formula & symmetry & system & theory & result & expt. \\
\hline
YBi7Au4O18 & P1 & - & r²SCAN & crystallographic density D$_{x}$ 9.57 g/cm3; signed distance to the hull of all other phases (positive above) 20 meV atom⁻¹; cohesive energy (E$_{coh}$) 3.99 eV atom⁻¹ & - \\
Sr$_{2}$AgSc$_{2}$Ge$_{2}$VO$_{12}$ & Ibca & - & r²SCAN & crystallographic density D$_{x}$ 4.83 g/cm3; signed distance to the hull of all other phases (positive above) 17 meV atom⁻¹; cohesive energy (E$_{coh}$) 5.77 eV atom⁻¹ & - \\
PbGeTe2 & R3m & - & r2SCAN+rVV10 & static relative permittivity 292.1 & - \\
Pb3Se2S & P63/mmc & - & r2SCAN+rVV10 & compression modulus 56 GPa & - \\
Pr$_{3}$Yb$_{3}$(BO$_{3}$)$_{5}$ & P6$_{3}$mc & - & HSE & formation energy per atom -3.04 eV atom⁻¹ & - \\
C14 Laves phase YTc$_{2}$(10$\bar{1}$2) surface & - & - & r²SCAN & specific surface energy 1.98 J m-2 & - \\
Li$_{4}$RhH$_{5}$ & I4/m & - & r²SCAN & compression modulus 51 GPa & - \\
hexagonal PtPb & - & - & r2SCAN with the coupling to phonons & electronic heat capacity coefficient γ$_{el}$ (r2SCAN functional) 4.00 mJ/(mol K²) & - \\
gallium(III) nitride (GaN) & P4$_{2}$/mnm & temperature: 300 & HSE & c-axis κ$_{l}$ at T = 300 K obtained by solving the BTE at the HSE06 level 188.67 W/mK; increase in lattice thermal conductivity on isotopic purification at 300 K (HSE06) 7.8 % & GaN (P63mc): thermal conductivity = 200 W/(m K) (along c) \\
spinel zinc cobaltite & - & element: Co & PBEsol+U+V (U and V by linear response) & maximum local magnetic moment (PBEsol+U+V) 0.00 μB & - \\
LaAgSe$_{2}$ & P$\bar{4}$2$_{1}$m & - & derived from AMSET without the carriers' screening of phonons (r2SCAN's bands fitted to HSE06's, with spin-orbit coupling), and from the phonons' Boltzmann equation (r2SCAN+rVV10) & peak p-type ZT at 600 K with the lattice thermal conductivity scaled from 300 K 0.31 & - \\
Fe$_{2}$CoNi & F$\bar{4}$3m & - & r²SCAN & formation energy per atom 0.01 eV atom⁻¹ & - \\
ScIrSeS$_{2}$ & Pnma & - & r²SCAN & net spin moment 0.00 μB/atom & - \\
Ag2In2Te3Se & C2 & - & r²SCAN & shear modulus μ 14 GPa; modulus of elasticity in tension 38 GPa & - \\
CdGaAsS & I2$_{1}$2$_{1}$2$_{1}$ & - & r2SCAN+rVV10 & shear modulus μ 28 GPa; modulus of elasticity in tension 73 GPa & - \\
InGaHf$_{3}$N$_{3}$SeBr & P$\bar{3}$ & - & r2SCAN+rVV10 & net spin moment 0.00 μB/atom & - \\
ThSb & Fm-3m & - & r²SCAN & net spin moment 0.00 μB/atom & - \\
Cu$_{2}$ZnGaSi$_{2}$P$_{3}$S$_{3}$ & P3$_{1}$ & - & TASK & theoretical electronic band gap 1.40 eV & - \\
MgZrO3 & R3c & - & Boltzmann equation in r2SCAN & r2SCAN BTE coherent share of κ$_{lat}$ at 300 K 3.54 %; κ$_{ph}$ anisotropy ratio (max/min, 300 K, r2SCAN-BTE) 1.10; r2SCAN BTE phonon thermal conductivity κ$_{ph}$ in the direction of poorest heat conduction at 300 K 10.27 W/mK; average phonon linewidth-to-frequency ratio at 300 K from the Boltzmann transport equation with r2SCAN 1.51 %; κ$_{l}$,avg (300 K, phonon BTE, r2SCAN) 10.60 W/mK & - \\
Zn2AsBr & I-42d, #122 & - & r2SCAN+rVV10 & shear modulus μ 17 GPa; modulus of elasticity in tension 45 GPa & - \\
zinc blende tin carbide & F$\bar{4}$3m & - & HSE06+D3 & net spin moment 0.00 μB/atom & - \\
CdAl$_{2}$SnSb$_{4}$ & I$\bar{4}$ & - & r2SCAN+rVV10 & net spin moment 0.00 μB/atom & - \\
ordered In$_{0.5}$Ga$_{0.5}$N & I$\bar{4}$2d & - & r²SCAN & shear modulus μ 79 GPa; modulus of elasticity in tension 204 GPa & - \\
Na3MgHgSbO6 & C2 & temperature: 300 & Boltzmann equation in PET-MAD, on a structure that the potential relaxed and DFT didn't & average lattice thermal conductivity at 300 K from the Boltzmann transport equation with a machine-learned potential 1.92 W/mK; largest principal value of the lattice thermal conductivity tensor at 300 K (machine learning interatomic potential, phonon BTE) 2.37 W/mK; min. principal κ$_{L}$ (300 K, BTE, MLIP) 1.42 W/mK; κ$_{L}$,max/κ$_{L}$,min at 300 K (MLIP, BTE) 1.67; average isotopically pure lattice thermal conductivity at 300 K (BTE, machine-learning potential) 1.93 W/mK; mode-averaged relative phonon linewidth ⟨Γ/ω⟩ (MLFF + BTE, 300 K) 3.99 % & - \\